Computed values

Formula  Case  Method  Remark  Transition-state energy referenced to the vapor-phase reactant [eV]
HCOOH* dissociation to COOH* + H* on O/Ru(0001) with 9.8 O atoms/nm²  cell cross-section 1.02 nm^2  rev-vdW-DF2  this method missed its lab check on clean surfaces' barriers; the barrier may be too high, as the path starts above the reactants' lowest state; any barrier to entering the layer is left out  0.14
reaction MoH2Cp2* → MoHCp2* + H* on Mo(321) precovered with 1.8 (Cp) per nm²  cell cross-section 1.67 nm^2  RPBE//rev-vdW-DF2  any barrier to entering the layer is left out  -0.26